First-principles data

Crystal  Space group  Case  Functional  Result
tetragonal Sr$_4$MgO$_5$  No. 87  -  DFT-PBEsol  theoretical energy band gap 3.4 eV
orthorhombic Ti$_2$CrCoPt$_2$Al$_2$  No. 47  -  PET-OMat-S (machine-learned potential)  cell volume per atom 14 Å³ per atom
orthorhombic Mg$_2$Al  No. 62  -  SevenNet-l3i5 (machine-learned potential)  cell volume per atom 21 Å³ per atom
rhombohedral K$_3$TeO$_3$F$_3$  No. 146  -3% (0001) biaxial strain  DFT-PBEsol  m$_e$* 0.77 m0